Simulation summary

With rev-vdW-DF2//r2SCAN+rVV10, we obtain for the reaction EtI → I* + C2H5* (EtI = iodoethane) on bare Cu(111) (0.88 nm² cell) (remark: r2SCAN+rVV10 missed its lab check on barriers) an activation barrier (from the adsorbed state) of 0.34 eV and a transition-state energy (relative to the separated reactants) of -0.32 eV.

Calculations on an isolated Y⁰–Os⁰ atom pair (most stable electronic state found, E = 0 for the dissociated atoms) with scalar-relativistic r2SCAN (remark: not checked against measurements; lacks spin-orbit coupling, which matters here) yield an interaction energy (1.1 Å apart) of 135.2 eV, an interaction energy (1.2 Å apart) of 81.42 eV, an interaction energy (1.3 Å apart) of 47.96 eV, an interaction energy (1.4 Å apart) of 27.00 eV, an interaction energy (1.5 Å apart) of 13.93 eV and an interaction energy (1.6 Å apart) of 5.957 eV.

With transition-state theory on r2SCAN+rVV10, we obtain for the reaction [C4H7O]* + MoO2Cl2 → Cl* + [C4H7O]MoO2Cl* at a full inhibitor layer of butanal (bound by butanal → C4H7O* + ½ H2; 3.8 per nm²) on bare Ru(0001) slab (1.57 nm² periodic slab, gas held at 10 Pa) (remark: not checked against measurements; from a constrained structure, not a true saddle; with estimated vibrations) a log10 of the forward rate per site in s⁻¹, ignoring the reverse reaction (400 °C) of 4.2.

With r2SCAN+rVV10, we obtain for a Cl atom (in C2H6ClSi; bonded to Si; accepting an H bond from N) of the adsorbed product of the step N-H* + SiMe3Cl → N-SiMe2Cl* + CH4 on β-Si₃N₄(0001) slab terminated by 6.0 NH₂ and 6.0 NH per square nanometer of surface (surface coverage 0.67 nm⁻²) (remark: the product may have lower forms) a bond length Cl-Si of 2.11 Å, a hydrogen-bond length from H to its acceptor (accepted from N) of 2.55 Å and a height above the adsorbate-free surface's top heavy atom of 2.3 Å.

Calculations on the reaction O-H* + HfCl4 → O-HfCl3* + HCl at a full inhibitor layer of tris(dimethylamino)(methyl)silane (bound by SiMe(NMe2)3 + H* → SiC5H15N2* + C2H7N; 1.4 per nm²), less one molecule per cell, on OH-terminated amorphous SiO₂ (4.1 OH nm⁻²) (1.45 nm² periodic slab, gas held at 10 Pa) with transition-state theory on rev-vdW-DF2//r2SCAN+rVV10 (remark: not checked against measurements; one patch of a glass that a learned potential made; the slab has a lower form; with estimated vibrations) yield a Arrhenius activation energy of the reaction from the adsorbed state (250 °C) of 0.58 eV, a log10 of the rate constant of the reaction from the adsorbed state in s⁻¹ (250 °C) of 7.5, a log10 of the reverse rate constant in s⁻¹ (250 °C) of 9.7, a Arrhenius activation energy of desorption of the gaseous product (250 °C) of 0.34 eV, a log10 of the rate constant of desorption of the gaseous product in s⁻¹ (250 °C) of 12.4 and a log10 of the reaction probability per collision (250 °C) of 0.0.

With DFT-PBEsol, we obtain for the MnP-type NiSi(010) / CsCl-type NiAl(110) junction (layers listed bottom to top, 3:8 commensurate supercell, up to 2.8% strain, close-packed directions misaligned by 6° between successive crystals) (remark: the same calculation in r2SCAN missed its lab check; an idealized interface; a lower structure may exist) a work of adhesion (between the lower NiSi and the upper NiAl) of 2.81 J/m².

With LAK + Landauer transport, we obtain for the superlattice intrinsic stacking fault on (1 1 1) with displacement vector 1/3[-1 -1 2] in L12 Al3Sc (remark: the same calculation in r2SCAN missed its lab check on pure metals' clean boundaries) a specific resistance of 0.626 fΩ m², a mean electron reflection probability of 25.4 % and a Landauer conductance per area of 0.4058 ×10¹⁵ S/m².

With ωB97X-D3(BJ), we obtain for the product-side complex on the gas-phase ligand-exchange pathway from IrCl(CO)₃ + Al(CH₃)₃ to Ir(CH₃)(CO)₃ + Al(CH₃)₂Cl (total electron spin 0) an entropy at 298 K and 1 bar relative to the separated reactants of -180.1 J/(mol K), a Ir-Al distance (additional bond between the two reactants) of 2.60 Å, a Ir-Al Mayer bond order (additional bond between the two reactants) of 0.52 and a total Hirshfeld charge on the first reactant's atoms of 0.17 e.

Calculations on a single Mg adatom on Mo(110) with r2SCAN+rVV10 yield a distance to the nearest Mo atom (at its lowest site) of 2.78 Å, a height above the clean surface's outermost atom (at its lowest site) of 2.25 Å, a Bader charge (at its lowest site) of 1.07 e and a magnitude of its Hirshfeld spin moment (at its lowest site) of 0.00 μB.

Calculations on the aqueous reaction H2O + GeCl2(OH)(OGeH3) → GeH3(OH) + GeCl2(OH)2 (undissociated molecules at 1 mol/L in pure water, no explicit solvent) with LC-ωPBE-D3(BJ)/SMD//B3LYP-D4 (remark: checked against only a few measurements) yield a Gibbs energy of reaction at 25 °C of 1.0 kJ/mol.

Calculations on the reaction Sc(Me-amd)* → Sc(CH3NC(CH3)NCH2)* + H* on Sc/Si-terminated ScSi(010) (axes c < a < b) (Me-amd: N,N'-dimethylacetamidinate) with RPBE//rev-vdW-DF2 (remark: this method puts whole depositions too far uphill; the program warned about an electronic state) yield a reaction energy (each species adsorbed separately) of 0.16 eV.

With DD-r2SCAN, we obtain for a silicon dopant on a gallium site adjacent to a vacancy on the oxygen sublattice in monoclinic indium gallium zinc oxide (P2/m) (cation-ordered structure, O site coordinated by 1 Ga + 3 In (mean distance 2.15 Å), total magnetic moment 0 μB for q = +3 and 1 μB for q = +2) (remark: one charge is never the lowest (negative U); the pair isn't bound at some charges; such values missed their lab check) a vertical photoionization energy (electron release from charge +2) of 1.83 eV and a vertical emission energy if radiative (hole capture at charge +2) of 2.25 eV.